Calculated properties

| Crystal | Symmetry | System | Method | Remark | Result |
|---|---|---|---|---|---|
| wollastonite-type calcium metagermanate | - | - | HSE | - | calculated E_gap 5.42 eV |
| o-trizirconium tetranitride | - | F interstitial | r²SCAN, against HSE06's band edges | - | donor transition level below the conduction band minimum 1.13 eV; acceptor ionization energy 0.85 eV; distance of the deepest charge transition level from the closer band edge 0.85 eV |
| Pb2SeS | R-3m | - | a search for surface states (r²SCAN+rVV10) | - | calculated extent of unoccupied surface states into the band gap 0.00 eV; calculated band gap narrowing due to occupied surface states 0.00 eV; calculated total in-gap energy width of surface states 0.00 eV |
| Al3Ca3N5 | P-1 | - | HSE | - | calculated direct band gap 4.01 eV |
| arsenopyrite-type iridium dinitride | - | Cu interstitial | a hydrogen-like model (on r²SCAN's band mass) | a hydrogen-like estimate | donor transition level below the conduction band minimum 0.07 eV; distance of the deepest charge transition level from the closer band edge 0.07 eV |
| TlPm4Te3 | Cmmm | - | r²SCAN+rVV10 | - | D_calc 7.74 g/cm³; E_compound − E_competing phases 16 meV atom⁻¹; total DOS at the Fermi energy 0.39 per eV per atom |
| V2Nb5 (103) surface | I4/mmm | - | r²SCAN | - | work function Φ 4.00 eV |
| MoBa2O5 | Pnma | - | r²SCAN+rVV10 | - | formation enthalpy -2.88 eV per atom |
| Ca12PbTi11B24O72 | P-1 | - | r²SCAN | - | D_calc 3.45 g/cm³; E_compound − E_competing phases 6 meV atom⁻¹; crystal binding energy relative to isolated atoms 6.57 eV per atom |
| Mo8Sc7NiBa16O48 | Fmmm | - | r²SCAN+U | - | formation enthalpy -3.04 eV per atom |
| β-niobium subcarbide | - | F interstitial | r²SCAN | - | F–host binding energy for a single guest atom 1.28 eV; V(host + one F atom) − V(host) 4.1 Å3; total magnetic moment of the cell with one extra F atom relative to the pristine cell 0.00 Bohr magnetons |
| Hg2SeS (110) surface | P-4m2 | - | r²SCAN | - | energy of hydrogen adsorption with the regularized-restored SCAN (r²SCAN) functional 0.98 eV |